First-principles data

Within PBEsol on HSE06 geometries, Mg on Hf's site next to Sr on Hf's site in HfZrO4 in Pc (polar orthorhombic phase, Hf and Zr in alternate (001) planes, charge -1, spin 1/2, about C1 symmetry, nucleus: Sr with 7 O at 2.32 to 2.49 Å, part of the defect, 3.2 Å from the atom with the most spin) (remark: this charge is never the stable one; the isotropic part lacks core polarization) is found to have an isotropic ⁸⁷Sr hyperfine coupling constant of -8.41 MHz and a ⁸⁷Sr anisotropic hyperfine coupling b (A∥ = a + 2b) of -3.70 MHz.
Within HSE06 hybrid DFT, a N atom occupying an O lattice site next to a Sr atom occupying a La lattice site in hexagonal La2O3 in P-3m1 (charge +3, spin 1/2, on the O site with 4 La at a mean 2.39 Å, about C1 symmetry, nucleus: Sr with 7 O at 2.42 to 2.86 Å and 1 N at 2.66 Å, part of the defect, 2.66 Å from the atom with the most spin) (remark: the isotropic part lacks core polarization) is found to have an isotropic ⁸⁷Sr hyperfine coupling constant of -3.09 MHz and a ⁸⁷Sr anisotropic hyperfine coupling b (A∥ = a + 2b) of -0.46 MHz.
A F atom occupying an O lattice site next to a Sr atom occupying a Hf lattice site in polar orthorhombic HfO2 in Pca2_1 (charge 0, spin 1/2, on the O site with 3 Hf at a mean 2.10 Å, about C1 symmetry, nucleus: Sr with 7 O at 2.31 to 3.04 Å and 1 F at 2.44 Å, part of the defect, 2.33 Å from the atom with the most spin) was studied in HSE06 hybrid DFT (remark: this charge is never the stable one; the electron may be partly the host's own; the isotropic part lacks core polarization), where its isotropic ⁸⁷Sr hyperfine coupling constant equals -19.1 MHz and its ⁸⁷Sr anisotropic hyperfine coupling b (A∥ = a + 2b) equals -7.06 MHz.